Computed values

clean Si(001)-2×1, band of the Ge-Si stretch of SiH2 bonded to C and Ge (mixed with the motion of the slab's own bonds; one mode per cell) at the reacting site after the step SiH3CH3(g) → SiH2CH3* + H* (at the two atoms of one dimer (bare Si and bare Ge)), 2.4 nm² cell by r²SCAN+rVV10 (remark: the product may have lower forms) -> average length of the bonds undergoing the stretching vibration 2.378 angstrom, Cartesian harmonic force constant k coupling the two atoms along their bond 8.4 eV/Å², weight of the assigned motion in the band 63 %
GaN(10-10) with all Ga on-top sites singly occupied by OH and all N on-top sites by H, band of the O-H stretch of weakly hydrogen-bonded OH bonded to Ga (6 modes per cell), simulation cell of 1.0 nm² by rev-vdW-DF2 -> average length of the bonds undergoing the stretching vibration 0.979 angstrom
β-Si3N4(0001) with 6.0 NH2 and 6.0 NH per nm², band of the N-H stretch of hydrogen-bonded NH bonded to two Si (the lower in wavenumber of 2 such; one mode per cell) at the reacting site after the step N-H* + SiMe3Cl → N-SiMe2Cl* + CH4, 1.5 nm² cell by r²SCAN+rVV10 (remark: the product may have lower forms) -> average length of the bonds undergoing the stretching vibration 1.032 angstrom, Cartesian harmonic force constant k coupling the two atoms along their bond 33.1 eV/Å², H-bond length d(H···N) 1.83 angstrom
fluorinated anatase TiO2(001), with 4.7 terminal F per nm², band of the Ti-F stretch of F bonded to Ti (6 modes per cell), 1.3 nm² cell by r²SCAN+rVV10 (remark: the real surface's full reconstruction is left out) -> average length of the bonds undergoing the stretching vibration 1.741 angstrom, Cartesian harmonic force constant k coupling the two atoms along their bond 27.8 eV/Å²
hydroxyl-covered (0001) face of alpha-Al$_{2}$O$_{3}$ with 15.3 bridged OH groups/nm², band of the Hf-O stretch of O bonded to C and Hf (one mode per cell) at the reacting site after the step O-H* + Hf(MeCp)2Me(OMe) → O-Hf(MeCp)2(OMe)* + CH4, simulation cell of 1.4 nm² by r²SCAN+rVV10 (remark: the product may have lower forms) -> average length of the bonds undergoing the stretching vibration 2.000 angstrom, Cartesian harmonic force constant k coupling the two atoms along their bond 13.0 eV/Å²
amorphous SiO$_{2}$ with 4.1 OH/nm², band of the O-C stretch of CH3 bonded to O (mixed with the antisymmetric Si-O stretch of O bonded to two Si; the lower in wavenumber of 2 such; one mode per cell) at the reacting site after the step O-H* + SiPh(OMe)3 → O-SiPh(OMe)2* + MeOH, simulation cell of 1.5 nm² by PBEsol (remark: one small patch, and a learned potential made the glass; the product may have lower forms) -> average length of the bonds undergoing the stretching vibration 1.439 angstrom
clean Co(0001) surface, band of the Co-S stretch of S bonded to C and three Co (mixed with the motion of the slab's own bonds; one mode per cell) at the reacting site after the step EtSH → SEt* + H* (EtSH dissociates at a bond to H), simulation cell of 0.8 nm² by PBEsol (remark: the product may have lower forms) -> average length of the bonds undergoing the stretching vibration 2.125 angstrom
AlN(10-10) with all Al on-top sites singly occupied by NH$_{2}$ and all N on-top sites by H, band of the Al-N stretch of NH2 bonded to Al (mixed with the motion of the slab's own bonds; one mode per cell), simulation cell of 0.9 nm² by rev-vdW-DF2 -> average length of the bonds undergoing the stretching vibration 1.844 angstrom